Computed values

Formula	Case	Method	Remark	Result
adatom of oxygen on the (100)-oriented rhodium surface	1.7 oxygen atoms per square nanometre, energetically most favourable site	BEEF-vdW on rescaled rev-vdW-DF2 geometries	the same calculation in rev-vdW-DF2 missed its lab check on pure metals	ΔE_ads for H2O(g) + * → O* + H2(g) (negative if exothermic) 0.45 eV
adatom of oxygen on the (0001)-oriented titanium surface	1.9 oxygen atoms per square nanometre, energetically most favourable site	BEEF-vdW on rescaled rev-vdW-DF2 geometries	the same calculation in rev-vdW-DF2 missed its lab check on pure metals; magnetic, but relaxed without spin	ΔE_ads for H2O(g) + * → O* + H2(g) (negative if exothermic) -3.56 eV
clean (110) face of InAs	reaction Sb2(g) → Sb2* (adsorption of a growth species), 1.57 nm² simulation cell	HSE06-D3(BJ)//r2SCAN+rVV10	not checked against measurements	energy of adsorption (negative when energetically favourable) -2.14 eV
lone O2 molecule on a free-standing h-BN monolayer with a nine-atom triangular hole (six B, three N) whose 9 edge atoms are each capped by a single H	-	r2SCAN+rVV10	r2SCAN+rVV10 missed its lab check on the few such cases measured	adsorption energy E_ads in the physisorbed state (negative when bound) -0.147 eV